HSE06 gives the Sn<sub>In</sub>-O<sub>i</sub> associate in bixbyite In<sub>2</sub>O<sub>3</sub> (ground-state structure at each charge state q) (remark: not checked against measurements) a (+1/-1) charge transition level above the VBM of 2.07 eV, a pressure derivative of the (+1/-1) level position above the valence-band maximum of -3 meV/GPa and a pressure derivative of the (+1/-1) level depth below the conduction-band minimum of 40 meV/GPa.
r2SCAN+rVV10 with spin–orbit coupling gives Hf substituting for N in free-standing single-layer h-BN (remark: such values missed their lab check) a (+2/+1) charge transition level above the VBM of -1.55 eV and a vacuum-referenced (+2/+1) charge transition level of -7.59 eV.